Computed values

Compound	Symmetry	Case	Theory	Remark	¹⁴N NQCC [MHz]
wurtzite GaN	P63mc	Fe on Ga's site next to Mg on Ga's site, charge 0, spin 2, about Cs symmetry, nucleus: N with 1 Fe at 1.93 Å and 3 Ga at 1.96 to 1.98 Å, 1.93 Å from the atom with the most spin	PBEsol on HSE06 geometries	the sign means little, as η is near 1	-0.59
wurtzite AlN	P63mc	Pt on Al's site, charge -2, spin 1/2, about C1 symmetry, nucleus: N with 4 Al at 1.88 to 1.91 Å, 3.21 Å from the atom with the most spin	r2SCAN on HSE06 geometries	the sign means little, as η is near 1	0.15
h-boron nitride	-	Mg_{B}, at the measured lattice, charge 0, spin 1/2, about C1 symmetry, nucleus: N with 3 B at 1.44 to 1.45 Å, 2.4 Å from the atom with the most spin, mean of 2 alike	PBEsol on HSE06 geometries	the sign means little, as η is near 1	-0.20